Compound & Symmetry & System & Functional & Remark & Result \\
\hline
Cs2KCo3Se6 & C2/m & -2.4% biaxial strain in the (100) plane & r²SCAN & - & E(ε) − E(0) 8.178 meV atom⁻¹; mean in-plane stress σ∥ (positive = tensile) -2.458 GPa \\
Pb3S2Se & C2/c & -2.4% biaxial strain in the (001) plane, other dimensions held & r²SCAN & - & E(ε) − E(0) 12.94 meV atom⁻¹; mean in-plane stress σ∥ (positive = tensile) -3.292 GPa \\
cubic RbTaF₆ & Fm3̄m, cubic & uniaxially strained by +3% along [111], zero transverse strain & PET-MAD-S 1.6+D3(BJ) (machine-learned potential) & - & E(ε) − E(0) 1.880 meV atom⁻¹; uniaxial tensile stress (negative in compression) 0.757 GPa \\
monoclinic Ag₂CdSiSSe₃ & Cm, monoclinic & under biaxial strain of +2% in the (001) plane & SevenNet-0 (machine-learned potential) & - & E(ε) − E(0) 2.272 meV atom⁻¹; mean in-plane stress σ∥ (positive = tensile) 0.724 GPa \\
Ruddlesden-Popper Sr₂TiO₄ & - & +1.5% biaxial strain parallel to (110), zero out-of-plane strain & r²SCAN & - & E(ε) − E(0) 5.639 meV atom⁻¹; mean in-plane stress σ∥ (positive = tensile) 4.582 GPa \\
monoclinic CsI₂ & C2/m, monoclinic & under biaxial strain of +1% in the (100) plane & r²SCAN & - & E(ε) − E(0) 0.396 meV atom⁻¹; mean in-plane stress σ∥ (positive = tensile) 0.112 GPa \\
tetragonal InGaAsP & P4̄m2, tetragonal & -0.75% [001] uniaxial strain & r²SCAN+D3(BJ)-ATM & - & E(ε) − E(0) 0.309 meV atom⁻¹; uniaxial tensile stress (negative in compression) -0.549 GPa \\
orthorhombic Tl₂H₂I₃Br & Fmm2, orthorhombic & +1% biaxial strain parallel to (001), zero out-of-plane strain & LDA & - & E(ε) − E(0) 0.661 meV atom⁻¹; mean in-plane stress σ∥ (positive = tensile) 0.454 GPa \\
orthorhombic CdHg₄Se₃Te₂ & Imm2, orthorhombic & under biaxial strain of +1.6% in the (001) plane & optB88-vdW & - & E(ε) − E(0) 1.343 meV atom⁻¹; mean in-plane stress σ∥ (positive = tensile) 0.439 GPa \\
orthorhombic LaGaO3 & Pnma & +1.5% biaxial strain in the (001) plane, other dimensions held & r²SCAN & - & E(ε) − E(0) 6.175 meV atom⁻¹; mean in-plane stress σ∥ (positive = tensile) 5.412 GPa \\
tetragonal KRb₃Pt₂H₄ & P4̄m2, tetragonal & -1.6% [100] uniaxial strain & GGA-PBEsol & - & E(ε) − E(0) 0.589 meV atom⁻¹; uniaxial tensile stress (negative in compression) -0.467 GPa \\
CsK2TlCl4 & P2/m & +2.4% biaxial strain in the (001) plane & GGA-PBEsol & - & E(ε) − E(0) 2.424 meV atom⁻¹; mean in-plane stress σ∥ (positive = tensile) 0.479 GPa \\
orthorhombic Mg₃ZnO₄ & Cmmm, orthorhombic & under biaxial strain of +2% in the (001) plane & GGA-PBEsol & - & E(ε) − E(0) 7.953 meV atom⁻¹; mean in-plane stress σ∥ (positive = tensile) 6.865 GPa \\
rhombohedral Hf₂WAl₃ & R3̄m, rhombohedral & -1.5% [0001] uniaxial strain & PET-OMAD-S (machine-learned potential) & - & E(ε) − E(0) 2.443 meV atom⁻¹; uniaxial tensile stress (negative in compression) -3.146 GPa \\
monoclinic Ca₂MgN₂ & C2/m, monoclinic & under biaxial strain of -1% in the (001) plane & LDA & - & E(ε) − E(0) 1.730 meV atom⁻¹; mean in-plane stress σ∥ (positive = tensile) -1.692 GPa \\
rhombohedral InAu₂Sb & R3̄m, rhombohedral & +1.6% [11̄00] uniaxial strain & PET-OMat-S (machine-learned potential) & doubtful: it relaxed to a cell whose proportions differ from the given one's by over 8% & E(ε) − E(0) -0.091 meV atom⁻¹; uniaxial tensile stress (negative in compression) -0.062 GPa \\
galena (PbS) & Fm-3m & -0.5% uniaxial strain along [110] & optB88-vdW & - & E(ε) − E(0) 0.136 meV atom⁻¹; uniaxial tensile stress (negative in compression) -0.311 GPa \\
tetragonal GaPO₄ & I4̄, tetragonal & uniaxially strained by +1.5% along [110], zero transverse strain & MACE-MPA-0 (machine-learned potential) & - & E(ε) − E(0) 0.472 meV atom⁻¹; uniaxial tensile stress (negative in compression) 0.624 GPa \\
BeO & P42/mnm & +1.5% biaxial strain in the (110) plane & r²SCAN+D3(BJ) & - & E(ε) − E(0) 4.925 meV atom⁻¹; mean in-plane stress σ∥ (positive = tensile) 7.324 GPa \\
Rh4Sn3Pb5 & P-43m & -1.2% uniaxial strain along [110] & AM05 & - & E(ε) − E(0) 0.325 meV atom⁻¹; uniaxial tensile stress (negative in compression) -0.473 GPa \\
tetragonal InO & I4/mmm, tetragonal & under biaxial strain of +1% in the (001) plane & LDA & - & E(ε) − E(0) 1.832 meV atom⁻¹; mean in-plane stress σ∥ (positive = tensile) 1.856 GPa \\
wurtz-stannite MgCu₂SiS₄ & - & under biaxial strain of +0.5% in the (001) plane & r²SCAN & - & E(ε) − E(0) 0.424 meV atom⁻¹; mean in-plane stress σ∥ (positive = tensile) 0.728 GPa \\
chalcopyrite CdGeP2 & I-42d & -1.5% uniaxial strain along [001], other dimensions held & optB88-vdW & - & E(ε) − E(0) 1.433 meV atom⁻¹; uniaxial tensile stress (negative in compression) -1.296 GPa \\
tetragonal Cd₄SSeTe₂ & P4̄2m, tetragonal & +2.25% [001]/[100] shear strain & PET-OMAD-S+D3(BJ) (machine-learned potential) & - & E(ε) − E(0) 0.856 meV atom⁻¹; shear stress 0.406 GPa \\